Simulation summary

[r2SCAN on r2SCAN+rVV10 geometries] low-cristobalite SiO₂ (101) facet terminated by single silanols at 4.9/nm², C atom (in C4H9AlO; bonded to 2 H and Al) of the adsorbed product of the step O-AlMe(OiPr)* + H → O-Al(OiPr)(CH2)* + H2 (earlier: AlMe2(OiPr) monomer binds at O-H and loses Me as CH4), adsorbate coverage of 0.61 per nm² (remark: the product may have lower forms): Bader charge of C (ground state) = -0.81 e, Bader charge of C (with the core hole, counting its charge) = -1.01 e, local spin moment of C (ground state) = 0.44 μB, local spin moment of C (with the core hole) = 0.63 μB, adsorbate's gain of Bader electrons with the core hole (which overstates the charge transfer) = 0.14